Calculated properties

1. InF₃ (indium trifluoride) [Pnma, #62]: r2SCAN electric field gradient V_zz at In -0.65 ×10²¹ V/m², asymmetry parameter of the electric field gradient at In 0.10, magnitude of the In quadrupole coupling constant 12.2 MHz, highest In NQR frequency 2.03 MHz
2. Rh₂RuY₄ [I4/mmm, #139]: r2SCAN Fermi-level density of states 0.53 per eV per atom
3. Sn₆PdSr₂ [P3̄m1, #164]: r2SCAN ε_2^inter(3 eV) 12, ε_2^inter(5 eV) 5.4
4. HgCa₂ [Pnma, #62]: r2SCAN Ca 3d partial density of states at the Fermi level per eV per Ca atom 0.74, Hg 5d partial density of states at the Fermi level per eV per Hg atom 0.010